Relaxed structures from a DFT study of these cases:
- WOCl4 adsorbed on a full inhibitor layer of butanethiol (bound by BuSH → C4H9S* + ½ H2; 5.6 per nm²) on bare TiN(100)
- the reaction [C4H9S]* + WOCl4 → Cl* + [C4H9S]WOCl3 at a full inhibitor layer of butanethiol (bound by BuSH → C4H9S* + ½ H2; 5.6 per nm²) on bare TiN(100)
- WOCl4 adsorbed on a full inhibitor layer of butanethiol (bound by BuSH → C4H9S* + ½ H2; 5.6 per nm²), less one molecule per cell, on bare TiN(100)
- the reaction [C4H9S]* + WOCl4 → Cl* + [C4H9S]WOCl3* at a full inhibitor layer of butanethiol (bound by BuSH → C4H9S* + ½ H2; 5.6 per nm²), less one molecule per cell, on bare TiN(100)
- the reaction WOCl4 → WOCl3* + Cl* at a full inhibitor layer of butanethiol (bound by BuSH → C4H9S* + ½ H2; 5.6 per nm²), less one molecule per cell, on bare TiN(100)

They can include metastable forms and reference structures, such as a clean host or a free molecule. Learned potentials proposed many of the starting structures, and made any amorphous part.

A slab (C36Cl4H81N80OS9Ti80W, net moment 0.5 μB), relaxed in r2SCAN+rVV10 with the first 80 atoms held:
292
Lattice="13.3585 0 0 0 13.3585 0 0 0 30" pbc="T T F"
N 0 0 6
N 6.679 0 6
Ti 4.676 0.668 6
Ti 11.355 0.668 6
N 2.672 1.336 6
N 9.351 1.336 6
Ti 0.668 2.004 6
Ti 7.347 2.004 6
N 5.343 2.672 6
N 12.023 2.672 6
Ti 3.34 3.34 6
Ti 10.019 3.34 6
N 1.336 4.008 6
N 8.015 4.008 6
Ti 6.011 4.676 6
Ti 12.691 4.676 6
N 4.008 5.343 6
N 10.687 5.343 6
Ti 2.004 6.011 6
Ti 8.683 6.011 6
N 0 6.679 6
N 6.679 6.679 6
Ti 4.676 7.347 6
Ti 11.355 7.347 6
N 2.672 8.015 6
N 9.351 8.015 6
Ti 0.668 8.683 6
Ti 7.347 8.683 6
N 5.343 9.351 6
N 12.023 9.351 6
Ti 3.34 10.019 6
Ti 10.019 10.019 6
N 1.336 10.687 6
N 8.015 10.687 6
Ti 6.011 11.355 6
Ti 12.691 11.355 6
N 4.008 12.023 6
N 10.687 12.023 6
Ti 2.004 12.691 6
Ti 8.683 12.691 6
Ti 0 0 8.112
Ti 6.679 0 8.112
N 4.676 0.668 8.112
N 11.355 0.668 8.112
Ti 2.672 1.336 8.112
Ti 9.351 1.336 8.112
N 0.668 2.004 8.112
N 7.347 2.004 8.112
Ti 5.343 2.672 8.112
Ti 12.023 2.672 8.112
N 3.34 3.34 8.112
N 10.019 3.34 8.112
Ti 1.336 4.008 8.112
Ti 8.015 4.008 8.112
N 6.011 4.676 8.112
N 12.691 4.676 8.112
Ti 4.008 5.343 8.112
Ti 10.687 5.343 8.112
N 2.004 6.011 8.112
N 8.683 6.011 8.112
Ti 0 6.679 8.112
Ti 6.679 6.679 8.112
N 4.676 7.347 8.112
N 11.355 7.347 8.112
Ti 2.672 8.015 8.112
Ti 9.351 8.015 8.112
N 0.668 8.683 8.112
N 7.347 8.683 8.112
Ti 5.343 9.351 8.112
Ti 12.023 9.351 8.112
N 3.34 10.019 8.112
N 10.019 10.019 8.112
Ti 1.336 10.687 8.112
Ti 8.015 10.687 8.112
N 6.011 11.355 8.112
N 12.691 11.355 8.112
Ti 4.008 12.023 8.112
Ti 10.687 12.023 8.112
N 2.004 12.691 8.112
N 8.683 12.691 8.112
Ti 4.695 0.656 10.214
Ti 11.373 0.67 10.216
N 2.677 1.336 10.235
Ti 0.652 1.997 10.209
Ti 7.362 2.022 10.239
Ti 10.023 3.322 10.243
Ti 5.997 4.662 10.244
Ti 12.7 4.686 10.22
N 10.68 5.347 10.24
Ti 1.981 6.004 10.24
Ti 8.663 6.025 10.209
Ti 4.682 7.334 10.238
Ti 11.338 7.373 10.221
Ti 0.677 8.689 10.222
Ti 7.329 8.678 10.237
Ti 3.332 10 10.232
Ti 10.024 10.033 10.22
Ti 12.677 11.344 10.231
Ti 6.027 11.357 10.221
Ti 2.018 12.666 10.202
Ti 8.674 12.7 10.245
N 6.685 0.013 10.269
N 9.361 1.331 10.279
N 5.342 2.666 10.274
N 12.026 2.68 10.26
Ti 3.338 3.36 10.252
N 1.328 4.001 10.276
N 8.016 4.015 10.278
N 3.993 5.345 10.282
N 6.671 6.668 10.275
N 13.344 6.692 10.267
N 2.673 7.998 10.275
N 9.337 8.032 10.263
N 5.336 9.352 10.27
N 12.025 9.35 10.266
N 1.331 10.685 10.264
N 8.02 10.684 10.27
N 4.019 12.004 10.258
N 10.683 12.036 10.269
N 0.012 13.341 10.262
N 4.621 0.617 12.247
N 11.446 0.694 12.242
Ti 2.691 1.333 12.216
N 0.712 1.933 12.239
Ti 10.678 5.35 12.223
N 8.725 6.057 12.235
N 10.077 10.059 12.248
N 6.075 11.387 12.249
N 2.08 12.698 12.218
N 7.424 2.04 12.292
N 5.936 4.638 12.307
N 12.649 4.748 12.28
N 1.904 5.979 12.296
N 11.275 7.341 12.28
N 4.727 7.373 12.269
N 0.72 8.71 12.257
N 7.275 8.651 12.296
N 3.271 9.977 12.291
N 12.627 11.328 12.296
N 8.616 12.666 12.297
Ti 6.668 0.04 12.377
Ti 9.389 1.335 12.394
Ti 5.345 2.665 12.393
Ti 12.058 2.665 12.376
N 3.325 3.328 12.437
N 10.036 3.346 12.418
Ti 1.271 4 12.372
Ti 8.024 4.024 12.398
Ti 3.973 5.332 12.406
Ti 6.692 6.646 12.388
Ti 13.325 6.723 12.376
Ti 2.683 7.98 12.379
Ti 9.328 8.059 12.375
Ti 12.032 9.338 12.381
Ti 5.337 9.365 12.384
Ti 1.332 10.705 12.377
Ti 8.025 10.682 12.381
Ti 4.031 11.98 12.363
Ti 10.683 12.054 12.384
Ti 0.035 13.318 12.373
S 10.283 0.124 14.485
S 6.065 1.472 14.518
S 13.298 3.009 14.51
S 7.676 5.413 14.528
S 3.603 6.69 14.521
S 12.936 8.164 14.537
S 8.934 9.496 14.501
S 4.933 10.778 14.496
S 0.977 12.163 14.476
H 3.968 0.315 14.754
H 12.011 4.994 14.905
H 2.768 9.919 15.144
H 8.071 12.745 15.137
H 10.383 3.195 15.228
H 1.427 5.863 15.164
H 6.762 8.697 15.194
H 12.161 11.433 15.223
H 3.473 2.75 15.252
H 5.541 4.573 15.271
H 10.749 7.408 15.261
C 4.594 0.915 15.429
C 12.289 4.13 15.523
C 2.385 5.99 15.683
C 7.719 8.867 15.7
C 3.718 10.093 15.664
C 13.124 11.614 15.713
C 9.017 12.926 15.661
C 6.505 4.746 15.759
C 11.708 7.595 15.76
H 1.914 1.004 16.045
C 3.788 2.05 16.041
H 2.746 4.999 15.97
H 8.086 7.894 16.034
H 4.1 9.116 15.971
C 11.052 3.421 16.065
H 6.892 3.773 16.075
H 0.123 10.656 16.098
H 9.355 11.969 16.064
H 4.943 0.232 16.208
H 12.073 6.646 16.153
H 8.471 1.536 16.325
H 12.926 4.495 16.333
H 12.64 0.233 16.402
H 11.357 2.454 16.478
H 11.121 9.518 16.534
H 7.131 10.769 16.514
H 3.031 11.929 16.541
H 5.951 6.644 16.593
H 1.848 7.861 16.581
H 4.417 2.614 16.736
C 8.852 0.605 16.761
C 2.562 1.509 16.77
H 1.429 3.345 16.791
H 10.103 5.229 16.771
C 12.997 12.645 16.825
C 6.363 5.691 16.942
C 2.235 6.889 16.903
C 11.547 8.581 16.907
C 7.559 9.827 16.871
C 3.527 11.008 16.864
C 10.303 4.215 17.135
H 9.836 0.835 17.184
H 0.629 12.846 17.244
H 9.321 3.75 17.277
H 7.358 5.906 17.349
H 3.227 7.071 17.333
H 12.537 8.82 17.312
H 8.549 10.064 17.278
H 4.508 11.299 17.259
H 2.886 0.749 17.489
C 1.78 2.589 17.495
H 11.074 11.976 17.529
H 6.938 13.274 17.476
H 0.327 6.144 17.553
H 9.681 7.778 17.627
H 5.7 9.004 17.573
H 1.747 10.031 17.575
H 4.474 4.936 17.666
C 7.931 0.144 17.883
C 12.069 12.185 17.942
H 0.906 2.177 18.007
C 1.327 6.297 17.976
C 10.676 8.012 18.024
C 6.69 9.245 17.98
C 2.721 10.343 17.973
C 5.482 5.129 18.055
H 2.398 3.084 18.245
H 1.696 5.308 18.263
H 7.118 8.293 18.308
H 3.227 9.421 18.283
H 12.436 11.236 18.348
H 8.315 12.563 18.298
H 5.871 4.157 18.379
H 12.011 4.726 18.401
H 11.102 7.06 18.358
C 11.028 4.255 18.475
H 7.36 2.106 18.608
H 11.607 0.814 18.675
H 11.182 3.244 18.86
H 10.142 9.923 18.914
H 6.116 11.14 18.885
H 1.983 12.163 18.895
C 7.818 1.187 18.984
H 4.986 7.04 18.958
H 0.829 8.165 18.971
C 11.965 13.213 19.06
O 4.518 1.763 19.152
H 10.454 4.807 19.221
C 5.406 6.072 19.248
C 1.226 7.176 19.215
C 10.553 8.955 19.213
C 6.546 10.178 19.174
C 2.523 11.256 19.172
H 8.805 1.442 19.38
H 12.94 0.032 19.52
H 7.518 10.381 19.632
H 3.48 11.568 19.597
H 6.401 6.256 19.661
H 2.209 7.317 19.673
H 11.53 9.142 19.666
H 7.208 0.832 19.814
H 11.278 12.89 19.844
H 5.903 9.744 19.942
H 4.788 5.657 20.043
H 0.575 6.725 19.965
H 9.903 8.54 19.985
H 1.957 10.764 19.966
W 4.13 1.926 20.779
Cl 2.907 3.899 20.908
Cl 2.086 0.864 21.012
Cl 5.896 3.128 21.65
Cl 5.064 0.053 21.755

A slab (C36Cl4H81N80OS9Ti80W), relaxed in r2SCAN+rVV10 with the first 80 atoms held:
292
Lattice="13.3585 0 0 0 13.3585 0 0 0 30" pbc="T T F"
N 0 0 6
N 6.679 0 6
Ti 4.676 0.668 6
Ti 11.355 0.668 6
N 2.672 1.336 6
N 9.351 1.336 6
Ti 0.668 2.004 6
Ti 7.347 2.004 6
N 5.343 2.672 6
N 12.023 2.672 6
Ti 3.34 3.34 6
Ti 10.019 3.34 6
N 1.336 4.008 6
N 8.015 4.008 6
Ti 6.011 4.676 6
Ti 12.691 4.676 6
N 4.008 5.343 6
N 10.687 5.343 6
Ti 2.004 6.011 6
Ti 8.683 6.011 6
N 0 6.679 6
N 6.679 6.679 6
Ti 4.676 7.347 6
Ti 11.355 7.347 6
N 2.672 8.015 6
N 9.351 8.015 6
Ti 0.668 8.683 6
Ti 7.347 8.683 6
N 5.343 9.351 6
N 12.023 9.351 6
Ti 3.34 10.019 6
Ti 10.019 10.019 6
N 1.336 10.687 6
N 8.015 10.687 6
Ti 6.011 11.355 6
Ti 12.691 11.355 6
N 4.008 12.023 6
N 10.687 12.023 6
Ti 2.004 12.691 6
Ti 8.683 12.691 6
Ti 0 0 8.112
Ti 6.679 0 8.112
N 4.676 0.668 8.112
N 11.355 0.668 8.112
Ti 2.672 1.336 8.112
Ti 9.351 1.336 8.112
N 0.668 2.004 8.112
N 7.347 2.004 8.112
Ti 5.343 2.672 8.112
Ti 12.023 2.672 8.112
N 3.34 3.34 8.112
N 10.019 3.34 8.112
Ti 1.336 4.008 8.112
Ti 8.015 4.008 8.112
N 6.011 4.676 8.112
N 12.691 4.676 8.112
Ti 4.008 5.343 8.112
Ti 10.687 5.343 8.112
N 2.004 6.011 8.112
N 8.683 6.011 8.112
Ti 0 6.679 8.112
Ti 6.679 6.679 8.112
N 4.676 7.347 8.112
N 11.355 7.347 8.112
Ti 2.672 8.015 8.112
Ti 9.351 8.015 8.112
N 0.668 8.683 8.112
N 7.347 8.683 8.112
Ti 5.343 9.351 8.112
Ti 12.023 9.351 8.112
N 3.34 10.019 8.112
N 10.019 10.019 8.112
Ti 1.336 10.687 8.112
Ti 8.015 10.687 8.112
N 6.011 11.355 8.112
N 12.691 11.355 8.112
Ti 4.008 12.023 8.112
Ti 10.687 12.023 8.112
N 2.004 12.691 8.112
N 8.683 12.691 8.112
Ti 4.674 0.66 10.237
Ti 11.38 0.674 10.231
Ti 7.366 2.01 10.223
Ti 3.336 3.335 10.24
N 1.341 4.004 10.247
Ti 6.016 4.675 10.243
Ti 12.709 4.67 10.24
Ti 1.985 5.997 10.226
Ti 8.644 6.027 10.216
Ti 4.707 7.339 10.18
Ti 11.336 7.35 10.23
N 2.668 8.011 10.248
Ti 0.659 8.695 10.215
Ti 3.331 10.024 10.224
Ti 10.022 10.024 10.225
Ti 12.676 11.345 10.232
Ti 6.03 11.358 10.219
Ti 2.013 12.695 10.225
Ti 8.678 12.694 10.24
N 6.682 0.008 10.26
N 2.673 1.339 10.254
N 9.367 1.328 10.283
Ti 0.666 2.016 10.256
N 5.35 2.666 10.284
N 12.029 2.677 10.266
Ti 10.027 3.319 10.263
N 8.022 4.012 10.265
N 4.003 5.337 10.265
N 10.68 5.338 10.253
N 6.673 6.665 10.257
N 13.347 6.684 10.269
N 9.332 8.026 10.262
Ti 7.312 8.654 10.252
N 12.017 9.341 10.265
N 5.332 9.363 10.27
N 1.329 10.693 10.259
N 8.016 10.67 10.274
N 4.015 12.015 10.264
N 10.682 12.03 10.264
N 0.012 13.351 10.283
N 4.688 7.361 12.127
N 11.424 0.679 12.25
N 7.416 2.04 12.235
Ti 10.693 5.338 12.242
N 8.682 6.059 12.237
N 6.079 11.379 12.233
N 4.644 0.634 12.3
N 0.678 1.992 12.328
N 3.379 3.348 12.341
N 5.978 4.656 12.323
Ti 4.013 5.346 12.332
N 1.991 6.035 12.331
N 11.261 7.322 12.27
Ti 2.668 8 12.261
N 7.236 8.611 12.306
N 0.718 8.713 12.256
N 3.27 9.989 12.286
N 10.071 10.043 12.255
N 12.613 11.315 12.274
N 2.062 12.7 12.255
N 8.615 12.652 12.294
Ti 6.688 0.022 12.398
Ti 9.381 1.308 12.392
Ti 2.673 1.351 12.354
Ti 5.358 2.63 12.364
Ti 12.058 2.678 12.415
N 10.027 3.338 12.417
Ti 8.028 4.034 12.379
Ti 1.349 4.058 12.377
N 12.681 4.709 12.368
Ti 13.344 6.695 12.381
Ti 9.295 8.029 12.364
Ti 5.319 9.347 12.402
Ti 12.03 9.308 12.368
Ti 1.328 10.699 12.386
Ti 8.027 10.681 12.371
Ti 4.028 12.006 12.363
Ti 10.688 12.03 12.39
Ti 0.024 13.315 12.392
Ti 6.608 6.613 12.696
O 1.483 4.06 14.34
S 6.541 1.326 14.541
S 4.525 6.941 14.482
S 12.907 7.973 14.507
S 8.896 9.424 14.488
S 4.963 10.867 14.469
S 0.864 11.951 14.507
S 10.303 13.322 14.508
S 7.928 5.325 14.569
Cl 2.546 1.382 14.807
S 12.43 2.513 14.954
H 10.645 7.276 15.009
H 12.035 11.091 15.09
H 6.681 8.726 15.153
H 2.823 10.007 15.18
H 8.166 12.462 15.229
H 10.138 2.64 15.539
H 4.636 0.331 15.62
C 11.582 7.317 15.576
C 12.985 11.222 15.622
H 6.036 4.362 15.731
C 7.648 8.8 15.661
C 3.77 10.24 15.68
C 9.149 12.577 15.697
H 10.952 4.191 15.831
C 5.66 0.538 15.926
W 1.244 3.223 15.872
H 11.865 6.305 15.866
H 7.955 7.79 15.938
H 13.352 10.227 15.884
H 9.529 11.576 15.907
C 11.025 3.108 15.977
C 7.091 4.515 15.972
H 4.19 9.304 16.043
H 7.541 3.523 16.059
H 6.142 12.931 16.097
C 4.469 6.734 16.292
H 11.13 9.218 16.414
H 3.102 12.133 16.461
H 4.772 5.724 16.551
H 2.385 6.301 16.585
H 2.739 8.009 16.606
H 7.206 10.69 16.568
H 12.386 13.054 16.568
H 8.644 1.026 16.729
H 5.224 7.421 16.675
C 11.437 8.236 16.783
C 3.563 11.211 16.831
H 5.305 2.399 16.916
Cl 3.271 3.798 16.889
C 3.117 7.033 16.922
C 7.564 9.707 16.882
C 12.833 12.096 16.856
C 9.091 0.055 16.966
Cl 0.25 4.971 17.003
H 6.849 6.305 17.131
C 5.686 1.41 17.17
H 12.423 8.364 17.246
H 4.539 11.486 17.245
H 0.469 12.338 17.236
H 10.114 0.25 17.294
C 7.285 5.313 17.251
H 8.574 9.849 17.279
H 8.355 5.476 17.411
H 9.534 7.402 17.359
H 6.718 1.548 17.506
C 11.166 2.775 17.451
H 1.727 10.329 17.521
Cl 0.942 1.654 17.611
H 11.325 1.703 17.577
H 5.639 9.097 17.619
H 11.009 11.234 17.635
H 12.059 3.253 17.849
C 10.449 7.755 17.846
H 7.306 12.547 17.799
H 3.823 0.668 17.922
C 2.705 10.605 17.935
H 9.084 2.658 18.001
H 9.743 4.276 17.999
C 6.668 9.156 17.986
C 12.029 11.447 17.977
C 8.337 12.737 18.104
H 11.335 5.798 18.19
H 6.977 8.131 18.217
H 12.473 10.477 18.229
C 4.84 0.825 18.295
C 9.97 3.241 18.265
H 5.617 4.445 18.296
H 3.166 9.671 18.27
H 8.784 11.755 18.283
C 3.243 6.992 18.446
C 6.679 4.638 18.474
H 10.155 8.616 18.457
H 7.142 3.656 18.613
H 5.226 13.194 18.565
H 3.624 6.008 18.742
C 11.012 6.673 18.755
H 4.005 7.718 18.759
H 1.482 8.205 18.84
H 2.094 12.489 18.833
H 1.217 6.469 18.999
H 11.581 13.309 19.003
H 6.299 10.986 19.101
C 2.526 11.53 19.13
C 1.935 7.269 19.177
C 11.99 12.32 19.225
H 7.93 1.164 19.283
H 4.322 2.666 19.311
H 11.883 7.044 19.301
C 6.678 9.976 19.269
C 8.345 0.162 19.407
C 4.783 1.703 19.538
H 10.273 6.343 19.489
H 3.486 11.739 19.608
H 12.995 12.474 19.621
C 6.843 5.47 19.738
H 6.308 6.42 19.654
H 7.688 10.064 19.677
H 9.36 0.271 19.792
C 10.235 3.162 19.762
H 5.781 1.892 19.943
H 7.897 5.696 19.926
H 1.871 11.082 19.881
H 11.036 3.849 20.045
H 6.05 9.509 20.031
H 11.38 11.871 20.011
H 10.548 2.158 20.056
H 7.752 13.012 20.171
H 4.189 1.229 20.322
H 9.346 3.419 20.343
H 2.096 7.345 20.255
H 6.452 4.946 20.612

A slab (C36Cl4H81N80OS9Ti80W, net moment 1.1 μB), relaxed in r2SCAN+rVV10 with the first 80 atoms held:
292
Lattice="13.3585 0 0 0 13.3585 0 0 0 30" pbc="T T F"
N 0 0 6
N 6.679 0 6
Ti 4.676 0.668 6
Ti 11.355 0.668 6
N 2.672 1.336 6
N 9.351 1.336 6
Ti 0.668 2.004 6
Ti 7.347 2.004 6
N 5.343 2.672 6
N 12.023 2.672 6
Ti 3.34 3.34 6
Ti 10.019 3.34 6
N 1.336 4.008 6
N 8.015 4.008 6
Ti 6.011 4.676 6
Ti 12.691 4.676 6
N 4.008 5.343 6
N 10.687 5.343 6
Ti 2.004 6.011 6
Ti 8.683 6.011 6
N 0 6.679 6
N 6.679 6.679 6
Ti 4.676 7.347 6
Ti 11.355 7.347 6
N 2.672 8.015 6
N 9.351 8.015 6
Ti 0.668 8.683 6
Ti 7.347 8.683 6
N 5.343 9.351 6
N 12.023 9.351 6
Ti 3.34 10.019 6
Ti 10.019 10.019 6
N 1.336 10.687 6
N 8.015 10.687 6
Ti 6.011 11.355 6
Ti 12.691 11.355 6
N 4.008 12.023 6
N 10.687 12.023 6
Ti 2.004 12.691 6
Ti 8.683 12.691 6
Ti 0 0 8.112
Ti 6.679 0 8.112
N 4.676 0.668 8.112
N 11.355 0.668 8.112
Ti 2.672 1.336 8.112
Ti 9.351 1.336 8.112
N 0.668 2.004 8.112
N 7.347 2.004 8.112
Ti 5.343 2.672 8.112
Ti 12.023 2.672 8.112
N 3.34 3.34 8.112
N 10.019 3.34 8.112
Ti 1.336 4.008 8.112
Ti 8.015 4.008 8.112
N 6.011 4.676 8.112
N 12.691 4.676 8.112
Ti 4.008 5.343 8.112
Ti 10.687 5.343 8.112
N 2.004 6.011 8.112
N 8.683 6.011 8.112
Ti 0 6.679 8.112
Ti 6.679 6.679 8.112
N 4.676 7.347 8.112
N 11.355 7.347 8.112
Ti 2.672 8.015 8.112
Ti 9.351 8.015 8.112
N 0.668 8.683 8.112
N 7.347 8.683 8.112
Ti 5.343 9.351 8.112
Ti 12.023 9.351 8.112
N 3.34 10.019 8.112
N 10.019 10.019 8.112
Ti 1.336 10.687 8.112
Ti 8.015 10.687 8.112
N 6.011 11.355 8.112
N 12.691 11.355 8.112
Ti 4.008 12.023 8.112
Ti 10.687 12.023 8.112
N 2.004 12.691 8.112
N 8.683 12.691 8.112
Ti 4.675 0.661 10.236
Ti 11.379 0.673 10.23
Ti 7.366 2.01 10.222
Ti 3.336 3.335 10.239
N 1.341 4.004 10.248
Ti 6.016 4.675 10.243
Ti 12.709 4.67 10.24
Ti 1.985 5.997 10.226
Ti 8.643 6.027 10.215
Ti 4.707 7.339 10.179
Ti 11.337 7.35 10.229
N 2.668 8.011 10.248
Ti 0.658 8.694 10.214
Ti 3.332 10.025 10.223
Ti 10.022 10.024 10.224
Ti 12.676 11.345 10.233
Ti 6.029 11.358 10.218
Ti 2.012 12.696 10.223
Ti 8.678 12.694 10.239
N 6.682 0.007 10.261
N 2.674 1.339 10.254
N 9.367 1.328 10.284
Ti 0.666 2.016 10.256
N 5.349 2.667 10.283
N 12.029 2.677 10.268
Ti 10.027 3.319 10.263
N 8.021 4.012 10.266
N 4.003 5.337 10.265
N 10.68 5.338 10.252
N 6.673 6.665 10.257
N 13.347 6.683 10.27
N 9.332 8.025 10.262
Ti 7.312 8.654 10.251
N 12.017 9.341 10.265
N 5.333 9.363 10.27
N 1.329 10.693 10.26
N 8.015 10.67 10.273
N 4.014 12.016 10.264
N 10.682 12.029 10.264
N 0.011 13.351 10.282
N 4.687 7.361 12.125
N 11.423 0.68 12.249
N 7.415 2.04 12.234
Ti 10.692 5.338 12.243
N 8.682 6.058 12.236
N 6.079 11.379 12.232
N 4.645 0.634 12.298
N 0.678 1.991 12.329
N 3.378 3.348 12.34
N 5.978 4.655 12.322
Ti 4.014 5.346 12.335
N 1.99 6.036 12.33
N 11.261 7.322 12.269
Ti 2.668 8.001 12.262
N 7.237 8.612 12.304
N 0.718 8.713 12.256
N 3.27 9.989 12.285
N 10.07 10.042 12.254
N 12.612 11.315 12.274
N 2.062 12.701 12.253
N 8.614 12.65 12.292
Ti 6.687 0.021 12.399
Ti 9.38 1.307 12.395
Ti 2.673 1.35 12.354
Ti 5.357 2.629 12.364
Ti 12.058 2.677 12.418
N 10.026 3.337 12.417
Ti 8.027 4.033 12.38
Ti 1.35 4.058 12.379
N 12.68 4.706 12.368
Ti 13.342 6.696 12.381
Ti 9.294 8.029 12.366
Ti 5.319 9.347 12.405
Ti 12.029 9.308 12.369
Ti 1.328 10.699 12.386
Ti 8.026 10.68 12.372
Ti 4.027 12.006 12.365
Ti 10.685 12.029 12.391
Ti 0.023 13.314 12.392
Ti 6.608 6.613 12.696
O 1.477 4.061 14.34
S 6.549 1.323 14.541
S 4.527 6.946 14.48
S 12.907 7.975 14.506
S 8.895 9.423 14.488
S 4.963 10.869 14.469
S 0.868 11.958 14.504
S 10.3 13.315 14.507
S 7.928 5.325 14.568
Cl 2.581 1.386 14.806
S 12.427 2.475 14.958
H 10.645 7.281 15.011
H 12.042 11.094 15.092
H 6.681 8.727 15.153
H 2.822 10.013 15.181
H 8.164 12.454 15.233
H 10.137 2.652 15.532
H 4.652 0.325 15.627
C 11.582 7.321 15.577
C 12.994 11.227 15.622
H 6.04 4.36 15.732
C 7.647 8.8 15.662
C 3.77 10.245 15.681
C 9.148 12.57 15.697
H 10.967 4.194 15.817
C 5.676 0.534 15.93
W 1.255 3.235 15.883
H 11.864 6.309 15.867
H 7.954 7.789 15.937
H 0.003 10.234 15.884
H 9.53 11.57 15.907
C 11.03 3.112 15.967
C 7.095 4.516 15.973
H 4.189 9.308 16.044
H 7.548 3.525 16.062
H 6.16 12.928 16.1
C 4.471 6.742 16.289
H 11.135 9.222 16.417
H 4.775 5.733 16.549
H 3.105 12.138 16.463
H 2.387 6.309 16.579
H 2.742 8.017 16.604
H 7.204 10.689 16.57
H 12.394 13.06 16.567
H 8.648 1.02 16.73
H 5.226 7.429 16.671
C 11.44 8.24 16.785
C 3.566 11.216 16.832
H 5.323 2.395 16.919
Cl 3.296 3.799 16.88
C 3.119 7.04 16.918
C 7.563 9.706 16.883
C 12.841 12.103 16.855
C 9.094 0.049 16.966
Cl 0.248 4.98 17.005
H 6.848 6.307 17.129
C 5.703 1.407 17.174
C 7.287 5.318 17.25
H 12.426 8.365 17.247
H 4.543 11.49 17.244
H 0.477 12.345 17.235
H 10.118 0.244 17.29
H 8.573 9.848 17.28
C 11.164 2.779 17.442
H 8.357 5.484 17.409
H 9.533 7.414 17.361
H 6.735 1.543 17.511
H 1.731 10.335 17.526
Cl 0.958 1.659 17.612
H 11.322 1.707 17.567
H 5.638 9.096 17.622
H 11.017 11.24 17.633
H 12.056 3.255 17.845
C 10.451 7.761 17.847
H 7.312 12.54 17.805
H 3.837 0.669 17.922
C 2.71 10.61 17.938
H 9.082 2.656 17.991
H 9.735 4.276 17.985
C 6.668 9.153 17.987
C 12.037 11.453 17.976
C 8.345 12.731 18.107
H 11.323 5.796 18.185
H 6.976 8.128 18.216
H 12.48 10.483 18.227
C 4.854 0.824 18.298
C 9.965 3.243 18.254
H 5.622 4.446 18.296
H 3.171 9.675 18.271
H 8.792 11.75 18.286
C 3.242 6.996 18.443
C 6.684 4.642 18.474
H 10.164 8.621 18.462
H 7.149 3.661 18.613
H 5.238 13.192 18.569
H 3.619 6.01 18.738
C 11.009 6.673 18.753
H 4.006 7.718 18.759
H 1.483 8.213 18.835
H 2.101 12.493 18.839
H 1.215 6.478 18.996
H 11.59 13.315 19.002
H 6.301 10.983 19.105
C 2.534 11.534 19.134
C 1.934 7.277 19.173
C 11.998 12.326 19.224
H 7.94 1.159 19.285
H 4.335 2.665 19.311
H 11.886 7.036 19.296
C 6.679 9.972 19.272
C 8.356 0.158 19.41
C 4.796 1.703 19.54
H 10.27 6.347 19.488
H 3.496 11.742 19.609
H 13.004 12.479 19.62
C 6.846 5.475 19.737
H 6.308 6.423 19.654
H 7.689 10.058 19.68
H 9.371 0.267 19.793
C 10.23 3.168 19.752
H 5.794 1.892 19.945
H 7.898 5.704 19.926
H 1.881 11.085 19.886
H 10.547 2.166 20.048
H 11.029 3.858 20.033
H 6.05 9.505 20.032
H 11.388 11.877 20.01
H 7.764 13.008 20.175
H 4.202 1.229 20.324
H 9.341 3.423 20.333
H 2.095 7.353 20.251
H 6.455 4.951 20.611
